{"compound": "AuNi2Zr2", "space_group": "P4/mbm", "method": "PET-OMat-S (machine-learned potential)", "enthalpy of formation [eV atom⁻¹]": -0.58}
{"compound": "GaCu2Ni3", "space_group": "Cmmm", "method": "MACE-MPA-0 (machine-learned potential)", "enthalpy of formation [eV atom⁻¹]": -0.16}
{"compound": "Li7Mg5Ni4Ag2", "space_group": "Cm", "method": "HSE06", "remark": "doubtful: it includes the strain energy of another functional's geometry", "enthalpy of formation [eV atom⁻¹]": -0.01}
{"compound": "CuMg5", "space_group": "P-62m", "method": "LDA", "remark": "doubtful: it includes the strain energy of another functional's geometry", "enthalpy of formation [eV atom⁻¹]": 0.06}
{"compound": "NbCoTe2", "space_group": "Cmce", "method": "r2SCAN", "remark": "doubtful: it includes the strain energy of another functional's geometry", "enthalpy of formation [eV atom⁻¹]": -0.36}
{"compound": "Al2Ti6C", "space_group": "Fm-3m", "method": "SevenNet-l3i5 (machine-learned potential)", "enthalpy of formation [eV atom⁻¹]": -0.51}
{"compound": "In3ZnAg3", "space_group": "P63/mmc", "method": "PET-OMAD-S (machine-learned potential)", "enthalpy of formation [eV atom⁻¹]": 0.01}
{"compound": "Bi4S3O3", "space_group": "Cc", "method": "PBEsol", "enthalpy of formation [eV atom⁻¹]": -0.74}
{"compound": "GaCuSrSi2", "space_group": "I-4m2", "method": "MACE-MPA-0 (machine-learned potential)", "enthalpy of formation [eV atom⁻¹]": -0.32}
{"compound": "NiRhLaSi2", "space_group": "P4/nmm", "method": "HSE06", "remark": "doubtful: it includes the strain energy of another functional's geometry", "enthalpy of formation [eV atom⁻¹]": -1.07}
{"compound": "HgCu2SiSSe3", "space_group": "Cm", "method": "SevenNet-l3i5 (machine-learned potential)", "enthalpy of formation [eV atom⁻¹]": -0.31}
{"compound": "Al2ScN3", "space_group": "Cm", "method": "SCAN", "remark": "doubtful: it includes the strain energy of another functional's geometry", "enthalpy of formation [eV atom⁻¹]": -1.69}
{"compound": "Ga2In4PAs5", "space_group": "Pm", "method": "PBEsol", "enthalpy of formation [eV atom⁻¹]": -0.22}
{"compound": "In2CuAgSe2Te2", "space_group": "C2", "method": "HSE06", "enthalpy of formation [eV atom⁻¹]": -0.48}
{"compound": "AlPd6Ba2Sb", "space_group": "R-3m", "method": "r2SCAN", "enthalpy of formation [eV atom⁻¹]": -0.69}
{"compound": "PrY3Cu8P8", "space_group": "I4mm", "method": "PET-OMat-S (machine-learned potential)", "enthalpy of formation [eV atom⁻¹]": -0.65}